{"formula": "hydroxylated monoclinic HfO2(-111), with 2.3 terminal OH and 2.3 bridging OH per nm²", "case": "band of the skeletal bend at W bonded to five F and two O (mixed with the skeletal bend at Hf bonded to F and six O; the 3rd highest in wavenumber of 3 such; one mode per cell) at the reacting site after the step O-H* + WF6 → O-WF5* + HF, 1.3 nm² cell", "xc": "GGA-PBEsol", "remark": "not checked against measurements; the product may have lower forms; less sure, as it couples to atoms that were held; rough, from few k-points", "IR band intensity per simulation cell (sum over both field directions parallel to the surface) [km/mol]": 15}
{"formula": "fluorinated anatase TiO2(101), with 5.2 terminal F and 5.2 bridging F per nm²", "case": "band of the Ti-F stretch of F bonded to Ti (one mode per cell), simulation cell of 1.2 nm²", "xc": "GGA-PBEsol", "remark": "not checked against measurements; rough, from few k-points", "IR band intensity per simulation cell (sum over both field directions parallel to the surface) [km/mol]": 110}
{"formula": "α-cristobalite SiO2(101) surface with 4.9 single silanol groups per nm²", "case": "band of the Si-O stretch of OH bonded to Si (mixed with the bend of OH bonded to Si; motion of the slab's own bonds; one mode per cell) at the reacting site before the step Hf-O-H* + SiH3(NiPr2) → Hf-O-SiH3* + HNiPr2 (earlier: HfCl4 binds at O-H and loses Cl as HCl, then H2O replaces the grafted group's Cl with OH, releasing HCl (three times)), simulation cell of 1.6 nm²", "xc": "GGA-PBEsol", "remark": "not checked against measurements", "IR band intensity per simulation cell (electric field along the surface normal) [km/mol]": 35}
{"formula": "(0001) face of beta-Si3N4 carrying 6.0 NH2 sites and 6.0 NH sites per nm²", "case": "band of the N-H stretch of hydrogen-bonded NH bonded to two Si (one mode per cell) at the reacting site after the step N-H* + SiMe3(NMe2) → N-SiMe2(NMe2)* + CH4, simulation cell of 1.5 nm²", "xc": "r2SCAN+rVV10", "remark": "not checked against measurements; the product may have lower forms", "IR band intensity per simulation cell (electric field along the surface normal) [km/mol]": 43}